[r2SCAN meta-GGA] Al7BN8 (space group Cm), Nb on B's site, an ordered alloy: QTAIM charge of the Nb atom with the defect in the +2 charge state = 2.44 e, QTAIM charge of the Nb atom with the defect in the +1 charge state = 2.12 e, QTAIM charge of the Nb atom with the defect in the 0 charge state = 1.75 e, QTAIM charge of the Nb atom with the defect in the -1 charge state = 1.35 e